Calculated properties

Task: estimate the r2SCAN meta-GGA result for a freestanding sheet of beta-GaS [P6₃/mmc, hexagonal] (2 layers).
Answer: electron affinity 3.84 eV

Task: estimate the GGA-PBEsol result for a bismuth dopant on a tin site (BiSn) in trigonal Si₄Ge₃Sn [P3m1, trigonal] (1 in 4).
Answer: density of states within about 0.4 eV of the Fermi level 0.167 states/eV per atom

Task: estimate the GGA-PBE result for a thin film exposing the (001) face of Ag (about 8 Å thick, with Pd for the outermost Ag) (remark: doubtful).
Answer: density of states within about 0.2 eV of the Fermi level 0.534 states/eV per atom

Q: What does r2SCAN meta-GGA give for a nitrogen dopant on a carbon site (NC) in hexagonal NbWAlC [P6̄m2, hexagonal] (1 in 8) (remark: doubtful: it includes the strain energy of another functional's geometry)?
A: The substitution energy is -0.19 eV.